First-principles data

compound	space group	system	functional	remark	partial charge from Bader analysis [e]	d_min(N-Ti) [Å]
titanium nitride (TiN)	Fm-3m	(111)-oriented surface, stepped cleavage, slab 17.1 Å thick, in-plane lattice vectors of 5.98 and 5.98 Å at 60° to each other, nitrogen atom 2.13 Å deeper than the top atom of one face	r²SCAN	r2SCAN probably overstates the clean faces' magnetism	-2.08	2.116